First-principles data

compound	symmetry	system	theory	remark	result
monoclinic ordered ZnSn0.5Ge0.5N2	Pc	under uniaxial strain of +1.5% in the [001] direction	DFT-PBE	-	longest distance from N to its first shell of neighbours 2.139 Å; mean transverse strain -0.382 %
orthorhombic gallium aluminum nitride (Ga2AlN3)	Immm	-	DFT-r2SCAN	-	longest distance from N to its first shell of neighbours 2.121 Å
trigonal hafnium titanium niobium nitride (HfTiNbN3)	P3m1	(0001)-plane biaxial strain: -2.4%, cell clamped out of plane	DFT-PBE	doubtful	longest distance from N to its first shell of neighbours 2.204 Å
Ge3Si3N8	Pm	-2% biaxial strain in the (010) plane	DFT-PBEsol	-	longest distance from N to its first shell of neighbours 1.842 Å; strain normal to the (010) plane 1.003 %
orthorhombic hafnium niobium nitride (Hf3Nb5N8)	Fmm2	(001) biaxial strain, ε = +3%	DFT-PBEsol	-	longest distance from N to its first shell of neighbours 2.286 Å; strain normal to the (001) plane -1.812 %
γ-TaNO	-	under uniaxial strain of -1.6% in the [001] direction	DFT-PBEsol	-	longest distance from N to its first shell of neighbours 2.186 Å; mean transverse strain 0.516 %
orthorhombic Zn2NBr	Pnma	-	DFT-PBE	-	longest distance from N to its first shell of neighbours 1.951 Å
Ga2NP	Pm	+1% biaxial strain in the (100) plane	DFT-PBEsol	-	longest distance from N to its first shell of neighbours 2.152 Å; strain normal to the (100) plane -0.637 %
monoclinic ordered In0.75Al0.25N	Pm	(100) biaxial strain, ε = +0.75%	DFT-r2SCAN	-	longest distance from N to its first shell of neighbours 2.239 Å; strain normal to the (100) plane -0.530 %
monoclinic ordered Si2.5Ge0.5N4	Cc	under uniaxial strain of -0.8% in the [100] direction	DFT-r2SCAN	-	longest distance from N to its first shell of neighbours 1.841 Å; mean transverse strain 0.190 %
orthorhombic zirconium titanium nitride (ZrTi2N3)	Immm	-	DFT-r2SCAN	-	longest distance from N to its first shell of neighbours 2.237 Å
orthorhombic ordered Sc0.4In0.2Al0.4N	Immm	under 3 GPa pressure	DFT-PBEsol	-	longest distance from N to its first shell of neighbours 2.263 Å; change in volume -1.338 %